Simulation summary

Compound	System	Theory	Remark	Most stable defect charge state with the Fermi energy at the amorphous InGa3Zn2O8 valence-band edge [e]	Defect charge state with the Fermi level at the conduction band edge of amorphous InGa3Zn2O8 [e]
oxygen interstitial near the heterointerface of an amorphous Al2O3 film on amorphous InGa3Zn2O8	0.9 Å into the amorphous InGa3Zn2O8 from interface 2, bonded to 1 Al + 1 In + 1 O at charge +2, bonded to 1 Ga + 1 In + 1 Zn at charge -2	HISS	one site in one model; shallow levels aren't counted; includes a wider rearrangement of the stack; the defect moves or rebonds away from this site; its depth differs with its charge	2	-2